{"compound": "Be13Al2Si13P28", "space_group": "P1", "method": "LAK", "volume per atom [A^3/atom]": 17.2}
{"compound": "CaO2", "space_group": "I4/mcm", "method": "the study of doping limits (r2SCAN+rVV10, against HSE06's band edges)", "p-type doping limit above the VBM [eV]": -1.27, "depth of the n-type pinning level below the bottom of the conduction band [eV]": 3.64}
{"compound": "Sr₂₃SiO₂₄", "space_group": "Cm", "method": "G0W0 with spin-orbit coupling", "computed energy gap [eV]": 3.14}
{"compound": "SrCd₂As₂", "space_group": "P6₃/mmc", "method": "r2SCAN+rVV10", "minimum site-exchange energy of two unlike atoms [eV]": 2.62}
{"compound": "Ca₂Zr₃O₈", "space_group": "P1̄", "method": "DFT-r2SCAN", "density [g/cc]": 4.41, "E_coh [eV/atom]": 6.94}
{"compound": "LiMgSb", "space_group": "P6₃mc", "system": "(112̄0) facet", "method": "r2SCAN+rVV10", "surface energy [J/m²]": 0.66}
{"compound": "Sr₃Rh₂O₉", "space_group": "R3̄c", "method": "DFT-r2SCAN", "compression modulus [GPa]": 87}
{"compound": "W₇Sb₁₆O₄₈Te", "space_group": "P1", "method": "r2SCANh", "density [g/cc]": 6.80}